DFT results

amorphous-phase Ga2O3, Ga atom (bonded to 4 O at 1.83 to 1.93 Å), quenched sample no. 6, free of defects by r²SCAN (remark: such values missed their lab check; a learned potential made the glass) => quadrupole coupling C_Q of ⁷¹Ga 16.9 MHz, field-gradient asymmetry η 0.43
non-crystalline Ga-Zn oxide of metal composition Ga:Zn = 5:1, Ga atom (bonded to 5 O; 3.17 Å from the defect) at interstitial H (charge -1; as a hydroxyl; nearest metals Ga at 2.3 Å, Ga at 2.6 Å, Ga at 2.7 Å, Zn at 3.0 Å and Ga at 3.2 Å) by HSE06 on r2SCAN geometries (remark: such values missed their lab check; a learned potential made the glass; metals trap two of the electrons; includes a lasting rearrangement of the glass) => quadrupole coupling C_Q of ⁷¹Ga 23.8 MHz
non-crystalline Ga-Zn oxide of metal composition Ga:Zn = 2:1, Ga atom (with a share of the trapped electrons; neighbours O at 1.91, 1.93 and 1.94 Å; nearest metal Zn at 2.37 Å; 4.08 Å from the defect) at an O vacancy holding one H (charge -1; as H on metal; the missing O was bonded to 2 Ga and 2 Zn; nearest metals Ga at 1.6 Å, Ga at 2.1 Å, Zn at 2.4 Å, Zn at 3.3 Å and Zn at 3.4 Å) by HSE06 on r2SCAN geometries (remark: such values missed their lab check; a learned potential made the glass; metals trap two of the electrons; includes a lasting rearrangement of the glass) => quadrupole coupling C_Q of ⁷¹Ga -32.4 MHz, field-gradient asymmetry η 0.48
amorphous In-Ga oxide (In:Ga = 1:5), Ga atom (bonded to 4 O at 1.83 to 1.91 Å), defect-free, quenched sample 4 by r²SCAN (remark: such values missed their lab check; a learned potential made the glass) => quadrupole coupling C_Q of ⁷¹Ga -18.4 MHz, field-gradient asymmetry η 0.62
amorphous oxide with a metal composition of In:Ga:Zn = 2:3:1, Ga atom (bonded to 4 O and 1 H; to 5 O without the defect; 1.85 Å from the defect) at an O vacancy holding two H (charge 0; as two H on metals; the missing O was bonded to 1 In and 2 Ga; nearest metals In at 1.9 Å, Ga at 2.0 Å, Ga at 2.5 Å, Ga at 3.2 Å and Ga at 3.6 Å) by HSE06 on r2SCAN geometries (remark: such values missed their lab check; a learned potential made the glass; includes a lasting rearrangement of the glass) => quadrupole coupling C_Q of ⁷¹Ga -15.6 MHz
amorphous oxide with a metal composition of In:Ga:Zn = 1:4:1, Ga atom (bonded to 4 O at 1.83 to 1.88 Å), quenched sample no. 3, free of defects by r²SCAN (remark: such values missed their lab check; a learned potential made the glass) => quadrupole coupling C_Q of ⁷¹Ga 26.8 MHz, field-gradient asymmetry η 0.17
non-crystalline In-Ga oxide of metal composition In:Ga = 1:2, Ga atom (bonded to 5 O at 1.84 to 2.10 Å), quenched sample no. 4, free of defects by r²SCAN (remark: such values missed their lab check; a learned potential made the glass) => quadrupole coupling C_Q of ⁷¹Ga 16.9 MHz, field-gradient asymmetry η 0.64
non-crystalline Ga-Zn oxide of metal composition Ga:Zn = 1:1, Ga atom (bonded to 4 O; 3.80 Å from the defect) at an O vacancy holding one H (charge +1; as H on metal; the missing O was bonded to 1 Ga and 2 Zn; nearest metals Zn at 1.6 Å, Zn at 1.9 Å, Ga at 2.8 Å, Ga at 3.2 Å and Ga at 3.4 Å) by LAK on r2SCAN geometries (remark: such values missed their lab check; a learned potential made the glass; includes a lasting rearrangement of the glass) => quadrupole coupling C_Q of ⁷¹Ga -17.1 MHz